Calculated properties

Task: estimate the r2SCAN+rVV10 result for SrCaMg4 (P63mc) (remark: doubtful).
Answer: near-Fermi-level density of states (DOS, window half-width ≈ 0.4 eV) 0.688 states/eV per atom

Q: What does MS2 give for 1T'-MoTe2?
A: The near-Fermi-level density of states (DOS, window half-width ≈ 0.4 eV) is 0.345 states/eV per atom.

Task: estimate the DFT (PBE) result for orthorhombic CdZn11 (Pmm2, #25) (biaxial ε_∥ = -0.5%, (100) plane) (remark: doubtful).
Answer: near-Fermi-level density of states (DOS, window half-width ≈ 0.4 eV) 0.250 states/eV per atom

Task: estimate the vdW-DF2 result for CoNi3Si8 (Pmmm) (+1.5% biaxial strain in the (001) plane).
Answer: near-Fermi-level density of states (DOS, window half-width ≈ 0.4 eV) 0.209 states/eV per atom

Q: What does rSCAN give for TaW2Mo3N6 (P3m1) (-0.75% biaxial strain in the (11-20) plane)?
A: The near-Fermi-level density of states (DOS, window half-width ≈ 0.4 eV) is 0.653 states/eV per atom.

Task: estimate the DFT (PBE) result for ScNb3Al12 (P4mm).
Answer: near-Fermi-level density of states (DOS, window half-width ≈ 0.4 eV) 0.344 states/eV per atom

Q: What does DFT (PBEsol) give for hexagonal ordered W0.5Mo0.5N (P-6m2, #187) (biaxial ε_∥ = +1.2%, (0001) plane)?
A: The near-Fermi-level density of states (DOS, window half-width ≈ 0.4 eV) is 0.452 states/eV per atom, the strain-induced change in total energy is 5.899 meV/atom and the average of the two in-plane principal stresses (tension taken as positive) is 8.716 GPa.

Task: estimate the r2SCAN+rVV10 result for yavapaiite-type BaMoP2O8 (biaxial ε_∥ = +0.8%, (001) plane) (remark: doubtful).
Answer: near-Fermi-level density of states (DOS, window half-width ≈ 0.4 eV) 0.215 states/eV per atom and spin polarization around the Fermi energy 100 %